Simulation summary

| Compound | Space group | System | Functional | Remark | Result |
|---|---|---|---|---|---|
| tetragonal Au14ZnIn | P4/mmm | Ag at the Au position (Ag_{Au}) (site 2 of 5), substituted fraction x = 1/28 | optB88-vdW | doubtful: it includes the strain energy of another functional's geometry | energy of substitution -0.18 eV |
| tetragonal Co4Ru3Ni | P-4m2 | - | HSE06 hybrid DFT | - | calculated electronic band gap 0.00 eV |
| K2SiP2 | Ibam | Al substituting for Si, 1 in 6 | r2SCAN meta-GGA | - | unit-cell edge length a 6.913 Å; unit-cell edge length b 13.00 Å; c-axis length 6.102 Å; average nearest-neighbor distance at the 4-coordinate dopant site 2.384 Å; change in average atomic volume 0.895 % |
| Zr2PtSi2 | C2/m | - | r2SCAN meta-GGA | - | unit-cell edge length a 6.593 Å; unit-cell edge length b 8.268 Å; c-axis length 3.796 Å |